Calculated properties

compound & system & method & remark & relative energy E_rel on an interior Si lattice site (main interface site taken as zero) [eV] & energy at the substitutional site in the third Si atomic layer relative to the main interface site [eV] & energy with respect to the main interfacial site when replacing Si in the first atomic layer of silicon [eV] & energy of an interstitial at the interface relative to the main interface site [eV] & ΔE (substituting for Si in bulk CoSi2, relative to the main interface site) [eV] \\
\hline
sulfur replacing silicon at the sevenfold interface between CoSi2(001) and Si(001) & 1.69×10¹⁴ cm⁻² & hybrid DFT (HSE06) & another sort of site lies lower; the contact is strongly strained; a lone dopant may differ; an idealized interface; the same calculation in r2SCAN failed its lab check & 1.35 & 0.38 & 0.00 & -0.33 & 0.49 \\